Simulation summary

Within GGA-PBEsol, a neutral vacancy on the La sublattice (VLa) (next to 2 P, 3 S and 1 Si) in La₆SiP₂S₃ (C2/m) (36-atom supercell) (remark: doubtful: it relaxed to a cell whose proportions differ from the given one's by over 8%) is found to have a density of states within about 0.4 eV of the Fermi level of 0.314 states/eV per atom.